Computed values

formula	space group	theory	result
Ag2MgSiTe4	I-4	r²SCAN	r2SCAN-calculated ε_inf 7.81
spinel Ni2CoO4	Fd-3m	r²SCAN	atomic volume 9.6 Å³/atom